amorphous Ga-Zn oxide (Ga:Zn = 2:1), O atom (bonded to 3 Ga; 3.80 Å from the defect) at interstitial H (charge -1; as a hydroxyl; nearest metals Zn at 2.3 Å, Ga at 2.4 Å, Zn at 2.9 Å, Ga at 2.9 Å and Ga at 3.1 Å) / r2SCAN (remark: such values missed their lab check; a learned potential made the glass; metals trap two of the electrons; includes a lasting rearrangement of the glass) / quadrupole coupling C_Q of ¹⁷O: 5.94 MHz / field-gradient asymmetry η: 0.36
GaAs (F-43m), Sn_Ga at the Ga core of the perfect 60° dislocation, Burgers vector 1/2⟨110⟩, line along ⟨110⟩, glide plane (111), core structure: glide set, with a 5/7 ring and a single period, one defect per 16.0 Å of line / dielectric-dependent r²SCAN hybrid on r²SCAN geometries (remark: the same calculation in r2SCAN missed its lab check in Si; includes the potential of a charged line, which depends on the cell) / binding energy to the dislocation (positive if they attract, Fermi level at mid-gap, charge -1 at the core and +1 in the bulk): 0.39 eV
hexagonal La2O3, manganese interstitial / r2SCAN (remark: a lower state may be missing) / local moment on the Mn atom (charge -1, in its PAW sphere): 2.21 μB / local moment on the Mn atom (charge -2, in its PAW sphere): 1.48 μB
a 3-atom In cluster on bare C54-TiSi2(001), lowest flat-lying form / r²SCAN+rVV10 (remark: the thin slab distorts; the surface is metastable, as it has a lower form) / shortest In-In distance within the cluster: 2.93 Å / shortest distance to a surface Si atom: 2.66 Å / net Bader charge on the cluster: -0.01 e / net Hirshfeld spin moment on the cluster: 0.0 μB / adhesion energy against the free cluster frozen in this shape (positive if bound): 5.29 eV
diamond cubic Si (Fd-3m), Ge on Si's site next to Se on Si's site, net spin 1 μB at charge +1 and 0 μB at charge 0 / r2SCAN (remark: from an extrapolated curve; such barriers missed their lab check, and real ones can be far lower) / classical capture barrier from the configuration-coordinate curves (electron capture at charge +1): 0.72 eV
α-cristobalite SiO2(101) with a single-silanol density of 4.9 nm⁻², gain peak (mostly the antisymmetric Si-O stretch of O bonded to two Si) in the infrared difference spectrum (after less before, reacting groups only, field normal to the surface, 20 cm-1 line width) of the step O-H* + SiMe3(NC4H8) → O-SiMe2(NC4H8)* + CH4, cell area 1.6 nm² / r²SCAN+rVV10 (remark: such values missed their lab check in r2SCAN+rVV10; the product may have lower forms) / harmonic wavenumber: 1120 cm-1
GaAl3P4 (P-43m), gallium-site rhodium, ordered alloy / r²SCAN with HSE06 band edges / zero phonon line (hole capture at charge -1): 1.30 eV / relaxation energy (hole capture at charge -1): 0.20 eV / mean phonon energy (hole capture at charge -1): 37 meV / lower bound on the Huang Rhys factor (hole capture at charge -1): 5.4 / classical barrier to nonradiative capture (hole capture at charge -1): 1.54 eV / emission width at 300 K (hole capture at charge -1): 0.26 eV
MgO (Fm-3m), Au on Mg's site, net spin 1 μB at charge 0 and 0 μB at charge -1 / HSE06 (remark: such values missed their lab check) / relaxation energy (charge 0, from the geometry of charge -1): 1.32 eV / Huang Rhys factor (charge 0, from the geometry of charge -1): 21 / effective phonon energy (charge 0, along the 0/-1 configuration coordinate): 54 meV / relaxation energy (charge -1, from the geometry of charge 0): 1.43 eV / Huang Rhys factor (charge -1, from the geometry of charge 0): 23 / effective phonon energy (charge -1, along the 0/-1 configuration coordinate): 54 meV
the reaction MoO2(acac)2* → MoO(acac)2* + O* on Mo(110) precovered with 9.1 O per nm², 1.75 nm² cell, acac: acetylacetonate / r²SCAN+rVV10//rev-vdW-DF2 (remark: the same calculation in rev-vdW-DF2 missed its lab check on clean surfaces' barriers; the saddle is mainly another motion than the bond's breaking; it binds differently on the clean surface) / energy of the transition state less that on the clean surface, both relative to the gas: 1.16 eV
bare (11-20) face of 4H-SiC, etch step CF3I(g) → CF2 (near the surface, with no covalent bond to it) + F (on 1 Si) + I (on 1 C and 1 Si) (CF3I breaking its C-I bond), 1.07 nm² surface cell / RPBE//r²SCAN+rVV10 (remark: not checked against measurements) / adsorption energy before reaction (negative if bound): -0.28 eV / reaction energy (from the separated reactants to the product): -0.68 eV
Co(0001) (clean), band of the Mo-O stretch of O bonded to two Co and Mo (one mode per cell) at the reacting site after the step MoO2Cl2 → MoOCl2* + O*, cell area 0.8 nm² / rev-vdW-DF2 (remark: such values missed their lab check in r2SCAN+rVV10; the product may have lower forms) / harmonic wavenumber: 689 cm-1
Ti2CN (I41/amd), F trapped at a vacancy of Ti, F next to 5 Ti and 1 C, host C displaced off the lattice sites, including the vacancy's formation, F taken from HF with release of H2, removed Ti referred to the pure element / r²SCAN+rVV10 on rescaled r²SCAN geometries (remark: not checked against measurements) / solution energy (without zero-point energy): 5.64 eV / solution energy (with zero-point energy from r2SCAN): 5.58 eV
aqueous conversion of [Zn(NH2OH)3(H2O)3]²⁺ (octahedral, singlet, ligand bound by 1 O on N and 2 amine N, protonated at O on N ×2 and amine N) to [Zn(NH2OH)3(H2O)2]²⁺ (trigonal bipyramidal, singlet, ligand bound by 3 amine N, protonated at O on N ×3), balanced by liquid water; ligand, in any protonation state: hydroxylamine / r²SCAN-D4/SMD//B3LYP-D4 with no outer waters (remark: not checked against measurements) / standard Gibbs energy change at 25 °C: 14.3 kJ/mol
H_i defect in amorphous In-Zn oxide, cation ratio In:Zn = 2:1 / HSE06 (relaxed in HSE06) + transition-state theory with r²SCAN prefactors (remark: a learned potential made the glass; the activation energy is too high, to judge by measurements) / standard deviation over samples of the activation energy of the defect's diffusivity (charge +1, 100 to 400 °C): 0.23 eV
the aqueous cleavage of the In-N bond of In(OH)2(H2O)-NHIn(OH)2(H2O) (a cluster model of InN) by H2O2 (keeping its O-O bond), 3 further explicit waters, etchant at 1 mol/L, a path on which the metal first binds the new group / ωB97M-V/C-PCM//B3LYP-D4 (remark: this method missed its lab check; the metal has fewer neighbors than in many solids, so may react far more easily than its film; the metal may hold too few waters; ωB97M-V's barriers on metals are below measured ones; forms with a further bridge, which can be much lower, were left out) / Gibbs energy barrier at 25 °C (largest rise from the reactants or any minimum reached first): 59.2 kJ/mol / log10 of the Eyring rate per bond in s⁻¹ (25 °C, 1 mol/L of etchant): 2.4
methylated silica glass (SiCOH) with three Si atoms per methyl group (simulation cell Si30C10O55H30), reaction Si-O + HBr → Si-Br + H-O of one molecule with one Si-O bond, one bond selected for low ETS, r = 1.65 Å, θ(Si–O–Si) = 122°, nearest neighbors of attacked Si: 3 O and 1 C, of leaving O: 2 Si / rev-vdW-DF2 on r²SCAN+rVV10 geometries (remark: barely checked against measurements; the glass is a bond-switching model; probably about 0.2 eV too low, to judge by coupled cluster on molecules) / transition-state energy (relative to the free gas and the empty glass): 0.64 eV / activation barrier (from the molecule's lowest state beside the bond): 1.11 eV